Formula, Symmetry, Case, observed, Theory, Remark, Result
TiZn2Si, P4/mmm, -1% biaxial strain in the (001) plane, -, PBEsol+DMFT, -, max. long-lived d moment (PM state) 0.151 μ_B; largest equal-time local magnetic moment of any d shell 1.693 μ_B; quasiparticle mass renormalisation 1.139
ScPt2Cd, I-4m2, on the lattice of ScPt2In, -, r²SCAN+D3(BJ)-ATM+SOC, -, density of states N(E) averaged over approximately E_F ± 0.2 eV 0.368 states/eV per atom; avg. Fermi velocity v_F 5.511 10⁵ m/s
ZrNi5, Cmmm, "+1.6% uniaxial strain along [010], other dimensions held", -, r²SCAN+SOC, -, density of states N(E) averaged over approximately E_F ± 0.2 eV 1.022 states/eV per atom; ΔE vs. the undeformed cell 2.424 meV/atom; uniaxial normal stress (compression negative) 3.889 GPa
Cs2Ga2BrCl5, P1, -, -, DFT (PBEsol), -, ε_∞ (isotropic average) 2.822; directionally averaged long-wavelength refractive index 1.680
Ba2LaTaO6, C2/m, -1% biaxial strain in the (001) plane, -, G0W0+BSE, doubtful, lowest direct exciton binding energy 0.624 eV; refractive index at 589 nm including excitonic effects 2.149
Ta2MoB4, Immm, -, -, SevenNet-l3i5 (machine-learned potential), -, bulk elastic modulus 272 GPa
CaLaAl2Si2, C2/m, -, -, vdW-DF3-opt2, -, volume per atom 22.3 Å3/atom
TiRu4Zn2Ge, P4/mmm, -, -, AM05, -, volume per atom 13.4 Å3/atom
MgIn2SnO6, R3, +1% uniaxial strain along [1-100], -, DFT (PBEsol), -, volume per atom 12.0 Å3/atom
ZrRuRhGa, F-43m, -, -, PET-OMat-S (machine-learned potential), -, min. optical phonon freq. at Γ (imag. as negative) 172.6 cm⁻¹
Hf2N, Pnnm, -, -, WC, -, theoretical VBM–CBM gap 0.00 eV
Ca3CdO4, Pmmm, -0.5% biaxial strain in the (001) plane, -, DFT (PBEsol), -, ΔE vs. the undeformed cell 0.509 meV/atom; average in-plane stress (tensile positive) -1.230 GPa
Ga5AlP2As4, R3, "+3.6% uniaxial strain along [1-100], other dimensions held", -, GAM, -, theoretical VBM–CBM gap 0.48 eV
K2InI5, C2, -, -, DFT (PBEsol), -, min. optical phonon freq. at Γ (imag. as negative) 11.59 cm⁻¹; ε_∞ (isotropic average) 3.538; directionally averaged long-wavelength refractive index 1.881
CuAl3As2Se2, P-4m2, -, -, DFT-LDA, -, hole effective mass m_h* harmonically averaged over directions 0.333 mₑ
BaAl2SiSe6, P1, -, -, HSE06 hybrid DFT, -, maximum distance from Ba to its first-shell neighbors 3.882 Å
Zn3Se2Te, Imm2, +3% biaxial strain in the (001) plane, -, DFT (PBEsol), doubtful, ε_∞ (isotropic average) 8.238; directionally averaged long-wavelength refractive index 2.870
CuIn2, Fm-3m, -, -, DFT-LDA, -, density of states N(E) averaged over approximately E_F ± 0.2 eV 0.321 states/eV per atom; avg. Fermi velocity v_F 12.96 10⁵ m/s
Ag2ZnSnS4, I-4, -, -, ωB97X, -, theoretical VBM–CBM gap 6.34 eV
CaPdBi2O6, R3, -, -, BEEF-vdW, -, electron band mass 1.14 mₑ
B2AsP, R3m, 2 + 2 superlattice, -, DFT (PBEsol), -, direction-averaged lattice contribution to the thermal conductivity at 300 K 314.7 W m⁻¹ K⁻¹; lattice thermal conductivity perpendicular to the c axis at 300 K 397.6 W m⁻¹ K⁻¹; phonon thermal conductivity along the c-axis at 300 K 148.9 W m⁻¹ K⁻¹; lattice thermal conductivity (κ_xx + κ_yy + κ_zz)/3 at 300 K with one isotope per element 338.8 W m⁻¹ K⁻¹
CoNiSn2, P-3m1, -, -, DFT-LDA, -, E_f -0.23 eV atom⁻¹
Na2ThP2, P-3m1, +4.5% uniaxial strain along [0001], -, r2SCAN meta-GGA, -, theoretical E_g (direct) 1.914 eV
ordered Ba0.5Sr0.5Ga2, P6/mmm, -, -, HSE06 hybrid DFT, doubtful: it includes the strain energy of another functional's geometry, E_f -0.52 eV atom⁻¹
TiCo2Ga, Fm-3m, -, a = 5.85 Å (Heusler), r2SCAN meta-GGA, -, cell parameter a 5.792 Å; density 8.049 g cm⁻³; mean nearest-neighbour distance 2.508 Å; shortest center-to-vertex distance in the Co coordination polyhedron 2.508 Å; maximum distance from Co to its first-shell neighbors 2.508 Å
SrNi2P2, I4/mmm, -, -, r2SCAN meta-GGA, -, volume per atom 16.8 Å3/atom
Ba3Ca3BiSb2H3, R32, -, -, DFT (PBEsol), doubtful, ε_s 19.7
RbOsF6, R-3, -, -, MS0, -, volume per atom 16.2 Å3/atom
NiAuAg2, R3m, -, -, r2SCAN meta-GGA, -, min. optical phonon freq. at Γ (imag. as negative) 49.22 cm⁻¹
ScIn4GaN6, C2/m, -, -, optPBE-vdW, -, theoretical VBM–CBM gap 0.57 eV
Na3LiH4Se4, P1, -, -, r²SCAN+D3(BJ), -, ε_∞ (isotropic average) 2.838; directionally averaged long-wavelength refractive index 1.685
Ga5NSb4, Cm, -, -, optB88-vdW, -, density of states N(E) averaged over approximately E_F ± 0.2 eV 0.089 states/eV per atom